a-InGaZnO (In:Ga:Zn = 3:2:1), O atom (bonded to 2 Ga and 1 Zn at 1.82 to 2.18 Å), quenched, defect-free, sample ID 5 by r2SCAN with semicore states (remark: such values missed their lab check; a learned potential made the glass) -> quadrupole coupling C_Q of ¹⁷O 4.80 MHz
purple plague (AuAl2) (space group #225), Li diffusion via vacancies, replacing aluminum, with an aluminum-site vacancy as its partner by optB86b-vdW on r2SCAN geometries (remark: not checked against measurements) -> solute-vacancy binding energy (positive if they attract) 0.13 eV
clean, distorted cubic TaN(100) surface, C atom (bonded to O and Co, and to Ta of the surface; one of 4 alike) of intact adsorbed dicobalt hexacarbonyl tert-butylacetylene, adsorbate coverage of 0.65 per nm² by r2SCAN+rVV10 (remark: the thin slab distorts; the surface is metastable, as it has a lower form; a lower magnetic state wasn't used; partly dissociated, with a bond stretched by over 18%) -> bond length C-O 1.25 Å, bond length C-Co 1.75 Å, bond length C-Ta (to the surface) 2.23 Å, height above the adsorbate-free surface's top heavy atom 1.6 Å
bare Rh(111), reaction Et* → CH2=CH2* + H* (ligand's decomposition on a metal; following C2H6 → Et* + H), 0.99 nm² cell by RPBE//r2SCAN+rVV10 (remark: not checked against measurements; its electronic state is in doubt; r2SCAN+rVV10's magnetism here may be an artefact) -> reaction energy -0.09 eV, reaction energy (to the product, at the best site found) -0.19 eV
wurtzite AlN (space group P63mc), Ge on Al's site next to Ge on Al's site, charge -1, spin 1/2, about Cs symmetry, nucleus: Ge with 4 N at 1.88 to 2.01 Å, part of the defect and with the most spin by DFT-HSE06 (remark: this charge is never the stable one; the isotropic part lacks core polarization) -> isotropic ⁷³Ge hyperfine coupling a -615 MHz, axial ⁷³Ge hyperfine coupling b (A∥ = a + 2b) -9.03 MHz
interstitial Fe in fluorinated silica glass (SiOF) containing 7% F, charge q = +1, average of all cells by HSE06 on r2SCAN geometries (remark: not checked against measurements; the glass is a bond-switching model) -> barrier to migrate 10 Å from its lowest site 0.55 eV
As in place of one Ti atom 3.8 Å below the Si/Ti-terminated Ti5Si3(0001) surface by r2SCAN+rVV10 on rescaled rev-vdW-DF2 geometries (remark: the same calculation in rev-vdW-DF2 missed its lab check on pure metals; the slab may have a lower magnetic state) -> substitution energy (As taken from gaseous AsH3 minus 3/2 H2, Ti returned to solid Ti) 1.96 eV
third transition state in the aqueous cleavage of the Si-B bond of SiH2(OH)-BH3⁻ (a cluster model of boron-doped silicon) by F⁻ with NH4⁺, 3 further explicit waters, etchant at 1 mol/L, its parts already together, direct path with no adduct; at this point: Si-F forms and Si-B breaks by ωB97M-V/SMD//B3LYP-D4 -> Si-B Wiberg bond order (bond to the leaving group) 0.20, intrinsic atomic orbital charge on the central Si 1.24 e, intrinsic atomic orbital charge on the leaving B -0.35 e, Si-F Wiberg bond order (forming bond) 0.11